| Formula | Space group | Case | Method | Result |
|---|---|---|---|---|
| orthorhombic SrN6 | Fddd, #70 | - | r²SCAN | nearest-neighbour N–N distance 1.17 angstrom; closest Sr–N contact distance 2.68 angstrom |
| stillwellite-type BaBPO5 | - | T = 300 K | r²SCAN | median free path ℓ of the phonons that carry heat 13 nm; median group velocity of heat-carrying phonons 2.9 km/s; median phonon lifetime (heat-carrying modes) 5.0 ps |